Calculated properties

At the RPA@r²SCAN level, Cu<sub>3</sub>Hf in No. 221 (remark: doubtful: it includes the strain energy of another functional's geometry) shows a formation energy of 0.2 eV per atom.